First-principles data

crystal & space group & method & bulk modulus K [GPa] \\
\hline
tetragonal Ti5Re4Hg3 & P4/mmm, No. 123 & r2SCAN+rVV10 & 142 \\
trigonal InGeAsO6 & P312, No. 149 & r2SCAN+rVV10 & 202 \\